Computed values

Within r2SCAN+rVV10, the reaction [C2H5O]* + Mo(CO)6 → [C2H5O]Mo(CO)5* + CO at a full inhibitor layer of ethanol (bound by EtOH → C2H5O* + ½ H2; 5.9 per nm²) on bare Mo(110) (1.54 nm² cell) is found to have a reacting Mo-O distance at the transition state of 3.09 Å and a reacting Mo-C distance at the transition state of 2.70 Å.
the elementary step SiCl₃CH₃* + * → SiCl₂CH₃* + Cl* on tetragonal WSi₂(112) with Si termination was studied in rev-vdW-DF2 (remark: not checked against measurements), where its reaction energy (each species adsorbed separately) equals -1.34 eV.
C on Si's site in alpha-quartz SiO2 in P3221 (net spin 1 μB at charge -1 and 0 μB at charge -2) was studied in DFT-r2SCAN (remark: it has rearranged away from the named sites; one charge is never the lowest (negative U); the same atoms are lower as another defect; this method missed its lab check), where its transition level above valence band (-1/-2) equals 6.42 eV and its transition level below conduction band (-1/-2) equals 0.19 eV.
the gas-phase reaction PdCp(allyl) + HF → PdCpF + propene was studied in CCSD(T)//PBE0-D3(BJ) (remark: not checked against measurements; the saddle lies below the separated products; the products need a change of spin; the barrier from the reactants' complex may be much higher), where its activation enthalpy at 298 K (one step, from separated reactants) equals 104.3 kJ/mol.
Within harmonic transition-state theory on optB88-vdW//rev-vdW-DF2, the reaction CHOH* → HCO* + H* on Si-terminated tetragonal MoSi2(112) (remark: the same calculation in rev-vdW-DF2 missed its lab check on barriers) is found to have a log10 of the backward rate constant in s⁻¹ (300 °C, per site at unit coverages) of 1.2.
An osmium atom occupying a silicon lattice site in β-silicon nitride in No. 176 (overall spin moment 1 μB when the defect charge is -1, 0 μB when it is -2, metastable arrangement when it is -1) was studied in HISS (remark: one charge is never the lowest (negative U); the spin is unsure; such barriers missed their lab check, and real ones can be far lower), where its Marcus capture barrier (hole capture at charge -2) equals 0.71 eV.
Within DFT-HSE06, free-standing single layer of 1T-PtS₂ with one S atom missing is found to have a most stable charge with Fermi level in mid gap of 0.00 e, a highest stable charge of 1 e and a lowest stable charge of -1 e.
the aqueous conversion of [Co(C2H5O7P2)(H2O)4]⁻ (octahedral, quartet, ligand bound by 2 phosphoryl O, protonated at alcohol O and phosphoryl O) to [Co(C2H5O7P2)(H2O)3]⁻ (trigonal bipyramidal, quartet, ligand bound by 2 phosphoryl O, protonated at alcohol O and phosphoryl O) (balanced by liquid water; ligand, in any protonation state: 1-hydroxyethane-1,1-diphosphonate) was studied in ωB97M-V/SMD//B3LYP-D4 with no outer waters (remark: not checked against measurements), where its standard Gibbs energy change at 25 °C equals 9.9 kJ/mol.
Al/Ni-terminated NiAl(110) with adsorbed BBB was studied in rev-vdW-DF2, where its net Bader charge on the adsorbate equals -1.60 e, its work function change on adsorption (one adsorbate per 0.94 nm²) equals 0.36 eV and its highest harmonic wavenumber of the adsorbate equals 1214 cm-1.
the dipolar dissociation (DD) channel e⁻ + SnHCl₃ → Cl⁻ + [SnHCl₂]⁺ + e⁻ (gas phase) was studied in CCSD(T)//ωB97X-D3(BJ) (remark: not checked against measurements), where its thermochemical threshold energy at 0 K equals 8.45 eV.
Within RPBE + transition-state theory with r2SCAN vibrations, orthorhombic LuSi (lutetium monosilicide) in No. 63 (off-stoichiometric, +0.2 at.% Si) (remark: the same calculation in r2SCAN missed its lab check on diffusion in compounds; a lower path may exist) is found to have a Arrhenius activation energy at 300 °C of the net-transport (not tracer) diffusivity of Si (along c) of 1.97 eV, a log10 of the net-transport (not tracer) diffusivity of Si in cm²/s at 100 °C (along c) of -32.9, a log10 of the net-transport (not tracer) diffusivity of Si in cm²/s at 300 °C (along c) of -23.6 and a log10 of the net-transport (not tracer) diffusivity of Si in cm²/s at 400 °C (along c) of -21.1.
Within ωB97M-V//ωB97X-D3(BJ), gaseous TaBr (name: tantalum monobromide) (remark: not checked against measurements; a ground state's spin is unsure) is found to have an adiabatic electron affinity of 1.28 eV.
The reaction Ru(tmm)(CO)3 → C7H5O3Ru* + H* (by C-H scission; Ru(tmm)(CO)3 = tricarbonyl(trimethylenemethane)ruthenium) on Ir (111), bare (1.02 nm² periodic slab model) was studied in r2SCAN+rVV10, where its C-H distance at the transition state (a bond that the reaction breaks) equals 1.41 Å, its lower bound on the transition state's imaginary frequency equals 585 cm-1 and its zero-point correction to the transition-state energy (relative to the separated reactants) equals -0.19 eV.
the reaction CoCp(CO)* → Co(Cp)* + CO* on Co(0001) was studied in harmonic transition-state theory on rev-vdW-DF2 (remark: this method missed its lab check on barriers; the saddle has no imaginary mode on a rigid slab; the barrier may be far too high, as the path may not begin at the reactant's lowest pose; an earlier saddle may be higher), where its log10 of the forward rate constant in s⁻¹ (200 °C) equals 5.7, its log10 of the forward rate constant in s⁻¹ (300 °C) equals 7.0, its log10 of the forward rate constant in s⁻¹ (400 °C) equals 7.9 and its log10 of the backward rate constant in s⁻¹ (300 °C, per site at unit coverages) equals 7.4.
Within DFT (LDA), polar orthorhombic HfO₂ (space group Pca2_1) with 3.12% of the cations replaced by Sc and 1.56% of the anions replaced by H (unstressed, disorder represented by a single Hf₃₁ScO₆₃H quasirandom cell) is found to have a mean static permittivity (at fixed strain) of 20.9, a static permittivity along the long axis a (at fixed strain) of 18.8, a static permittivity along b (at fixed strain) of 22.9 and a static permittivity along the polar axis c (at fixed strain) of 21.0.
Within PBE0-D3(BJ)//ωB97M-V, the gas-phase reaction Se(OtBu)2 + NH3 → Se(NH2)(OtBu) + tBuOH (remark: not checked against measurements; the barrier from the reactants' complex may be much higher) is found to have an activation enthalpy at 298 K (one step, from separated reactants) of 137.8 kJ/mol.
H adatom layer on IrAl(110) terminated by both Al and Ir atoms (periodic surface cell of 1.02 square nanometres) was studied in RPBE//rev-vdW-DF2 (remark: not checked against measurements), where its mean formation energy per adsorbate (1.0 per nm², against H2(g)) equals -0.52 eV, its mean formation energy per adsorbate (3.9 per nm², against H2(g)) equals -0.58 eV, its mean formation energy per adsorbate (5.9 per nm², against H2(g)) equals -0.55 eV, its mean formation energy per adsorbate (7.8 per nm², against H2(g)) equals -0.53 eV, its mean formation energy per adsorbate (11.7 per nm², against H2(g)) equals -0.49 eV and its mean formation energy per adsorbate (13.7 per nm², against H2(g)) equals -0.47 eV.
adsorbed AlH(Me-amd) on rhodium (111) (Me-amd: N,N'-dimethylacetamidinate) was studied in rev-vdW-DF2, where its Al-H bond length within the adsorbate equals 1.99 Å.
Within rev-vdW-DF2, CH₃N(CH₃)CH₂C(CH₂)O* + O* → CH₃N(CH₃)CHC(CH₂)O* + OH* on Cu(111) (remark: not checked against measurements) is found to have a reaction energy (each species adsorbed separately) of -0.16 eV.
the gas-phase dissociative ionization e⁻ + SiF4(thf) → SiF3(thf) + F⁺ + 2 e⁻ (thf: tetrahydrofuran) was studied in r2SCAN-D4//ωB97X-D3(BJ) (remark: not checked against measurements), where its thermochemical threshold energy at 0 K equals 24.22 eV.
the reaction SiH2I2* → SiH2I* + I* on Si-terminated CoSi2(111) was studied in harmonic transition-state theory on r2SCAN+rVV10//rev-vdW-DF2 (remark: the same calculation in rev-vdW-DF2 missed its lab check on barriers), where its log10 of the forward rate constant in s⁻¹ (200 °C) equals 10.1, its log10 of the forward rate constant in s⁻¹ (300 °C) equals 10.5, its log10 of the forward rate constant in s⁻¹ (400 °C) equals 10.8, its log10 of the backward rate constant in s⁻¹ (300 °C, per site at unit coverages) equals -3.1 and its log10 of the reaction probability per collision from the gas (300 °C) equals -2.0.
Within scalar-relativistic ωB97M-V, an isolated pair of neutral Rb and Y atoms (lowest electronic state found, relative to the separate atoms) (remark: not checked against measurements) is found to have an interaction energy (0.3 Å apart) of 9114.4 eV, an interaction energy (0.35 Å apart) of 6091.5 eV, an interaction energy (0.4 Å apart) of 4247.6 eV, an interaction energy (0.45 Å apart) of 3098.7 eV, an interaction energy (0.5 Å apart) of 2261.5 eV and an interaction energy (0.6 Å apart) of 1218.9 eV.
Dissolved W in TiSi2 in Fddd (rich limits set by the pure elements or spontaneous vacancies, ignoring other compounds) was studied in DFT-r2SCAN (remark: this method missed its lab check), where its equilibrium activation energy of diffusion by Ti vacancies, from its most stable site (Ti-rich) equals 9.62 eV and its equilibrium activation energy of diffusion by Ti vacancies, from its most stable site (Si-rich) equals 8.03 eV.
Within rev-vdW-DF2, the reaction Ti(NH2)(Cp)* + H* → Ti(NH2)* + CpH* on N/Ti-terminated TiN(100) (remark: this method missed its lab check; a lower minimum lies just before the saddle; only an estimate, as no saddle converged) is found to have an activation barrier from the separately adsorbed reactants of 2.34 eV.